Computed values

When an ordered monolayer of the thiol C7H8S (R-SH → RS* + H*, R = benzyl, H* on a surface anion) on bare wurtzite ZnO(10-10) (2.98 molecules per nm², 1 per cell) is calculated with optB88-vdW on rev-vdW-DF2 geometries (remark: this kind of calculation missed its lab check; such changes were mostly too negative), the coating-induced work function change Δφ from the vacuum level shift under flat-band conditions is -1.08 eV.

When an ordered monolayer of the silanetriol C4H12O3Si (O-H* + R-Si(OH)3 → O-Si(OH)2R* + H2O, R = butyl) on hydroxylated alpha-phase Al2O3 (1-102) carrying terminal OH at 4.1 nm⁻² and bridging OH at 4.1 nm⁻² (4.11 molecules per nm², 1 per cell) is calculated with optB88-vdW on rev-vdW-DF2 geometries (remark: this kind of calculation missed its lab check; such changes were mostly too negative; the silanes aren't cross-linked), the coating-induced work function change Δφ from the vacuum level shift under flat-band conditions is -0.03 eV.

We ran BEEF-vdW on rev-vdW-DF2 geometries on an ordered monolayer of the aminosilane C8H21NSi (O-H* + R-SiMe2(NMe2) → O-SiMe2R* + HNMe2, R = butyl) on Si(111), with one OH on each top Si atom (2.23 molecules per nm², 2 per cell) (remark: this kind of calculation missed its lab check; such changes were mostly too negative) and found that its coating-induced work function change Δφ from the vacuum level shift under flat-band conditions is -0.17 eV.

We ran rev-vdW-DF2 on an ordered monolayer of the alkyne C14H26 (R-C≡CH → RCC* + ½ H2, R = dodecyl) on adsorbate-free Ni(111) surface (4.81 molecules per nm², 1 per cell) (remark: this kind of calculation missed its lab check; such changes were mostly too negative) and found that its work function difference (coated minus uncoated) is -1.51 eV.

We ran optB88-vdW on rev-vdW-DF2 geometries on an ordered monolayer of the carboxylic acid C19H38O2 (R-COOH → RCOO* + ½ H2, R = octadecyl) on adsorbate-free Ta(110) surface (5.21 molecules per nm², 2 per cell) (remark: this kind of calculation missed its lab check; such changes were mostly too negative; noisy by about 0.05 eV; a carboxylate has bent over, and binds through its carbon too) and found that its work function difference (coated minus uncoated) is -1.29 eV.

We ran optB88-vdW on rev-vdW-DF2 geometries on an ordered monolayer of the alkene C20H40 (C-H* + R-CH=CH2 → C-CH2CH2R*, R = octadecyl) on H-terminated (111) face of diamond, one H on every top C atom (3.65 molecules per nm², 1 per cell) (remark: this kind of calculation missed its lab check; such changes were mostly too negative) and found that its coating-induced work function change Δφ from the vacuum level shift under flat-band conditions is -0.37 eV.

We ran r²SCAN+rVV10 on rev-vdW-DF2 geometries on an ordered monolayer of the alcohol C8H18O (R-OH → RO* + ½ H2, R = octyl) on bare TiN(100) (4.48 molecules per nm², 2 per cell) (remark: this kind of calculation missed its lab check; such changes were mostly too negative) and found that its work function difference (coated minus uncoated) is 0.47 eV.

We ran optB88-vdW on rev-vdW-DF2 geometries on an ordered monolayer of the amine C4H11N (R-NH2 → RNH2*, R = butyl) on bare θ-TaN(0001), ending in Ta (4.48 molecules per nm², 1 per cell) (remark: this kind of calculation missed its lab check; such changes were mostly too negative; noisy by about 0.05 eV) and found that its work function difference (coated minus uncoated) is -2.80 eV.

When an ordered monolayer of the silanetriol C7H10O3Si (O-H* + R-Si(OH)3 → O-Si(OH)2R* + H2O, R = benzyl) on OH-saturated 4H-SiC(0001), each outermost Si carrying one OH (4.07 molecules per nm², 2 per cell) is calculated with r²SCAN+rVV10 on rev-vdW-DF2 geometries (remark: this kind of calculation missed its lab check; on the hexagonally stacked one of this polytype's two terraces; such changes were mostly too negative; the silanes aren't cross-linked; the uncoated slab has two close forms, which differ in work function), the coating-induced work function change Δφ from the vacuum level shift under flat-band conditions is 1.11 eV.

We ran BEEF-vdW on rev-vdW-DF2 geometries on an ordered monolayer of the phosphonic acid C12H24F3O3P (R-PO(OH)2 → RPO3H* + H*, R = 12,12,12-trifluorododecyl, H* on a surface anion) on bare AlN(10-10) surface (3.24 molecules per nm², 1 per cell) (remark: this kind of calculation missed its lab check; such changes were mostly too negative; protons moved, so the layer isn't quite the equation's product) and found that its coating-induced work function change Δφ from the vacuum level shift under flat-band conditions is 1.71 eV.

When an ordered monolayer of the aminosilane C16H37NSi (O-H* + R-SiMe2(NMe2) → O-SiMe2R* + HNMe2, R = dodecyl) on α-quartz SiO2(10-10) with 7.6 vicinal silanols per nm² (2.55 molecules per nm², 2 per cell) is calculated with r²SCAN+rVV10 on rev-vdW-DF2 geometries (remark: this kind of calculation missed its lab check; such changes were mostly too negative), the coating-induced work function change Δφ from the vacuum level shift under flat-band conditions is -1.13 eV.

When an ordered monolayer of the phosphonic acid C12H27O3P (R-PO(OH)2 → RPO3H* + H*, R = dodecyl, H* on a surface anion) on bare RuO2(110) surface (2.55 molecules per nm², 1 per cell) is calculated with rev-vdW-DF2 (remark: this kind of calculation missed its lab check; r2SCAN+rVV10's magnetism here may be an artefact; such changes were mostly too negative; without spin, though the layer may be magnetic), the work function difference (coated minus uncoated) is -0.99 eV.

We ran rev-vdW-DF2 on an ordered monolayer of the phosphonic acid C6H7O3P (R-PO(OH)2 → RPO3* + H2, R = phenyl) on adsorbate-free Rh(111) surface (4.02 molecules per nm², 2 per cell) (remark: this kind of calculation missed its lab check; such changes were mostly too negative) and found that its work function difference (coated minus uncoated) is -1.25 eV.

We ran rev-vdW-DF2 on an ordered monolayer of the carboxylic acid C3H6O2 (R-COOH → RCOO* + ½ H2, R = ethyl) on adsorbate-free Au(111) surface (3.92 molecules per nm², 2 per cell) (remark: this kind of calculation missed its lab check; such changes were mostly too negative; without the herringbone reconstruction) and found that its work function difference (coated minus uncoated) is -0.88 eV.

When an ordered monolayer of the sulfonic acid C6H6O3S (R-SO3H → RSO3* + ½ H2, R = phenyl) on adsorbate-free Co(0001) surface (3.81 molecules per nm², 2 per cell) is calculated with BEEF-vdW on rev-vdW-DF2 geometries (remark: this kind of calculation missed its lab check; such changes were mostly too negative), the work function difference (coated minus uncoated) is -2.41 eV.

When an ordered monolayer of the thiol C7H8S (R-SH → RS* + ½ H2, R = benzyl) on bare Pt(111) (4.28 molecules per nm², 2 per cell) is calculated with optB88-vdW on rev-vdW-DF2 geometries (remark: this kind of calculation missed its lab check; such changes were mostly too negative; noisy by about 0.05 eV), the work function difference (coated minus uncoated) is -2.16 eV.